- CoNi2OsRhIr2Pt3(001) surface [P4mm, No. 99], slab: large: r2SCAN r²SCAN adsorption energy of N -0.58 eV, r²SCAN adsorption energy of O 0.06 eV, r2SCAN adsorption energy of N relative to that of O -0.64 eV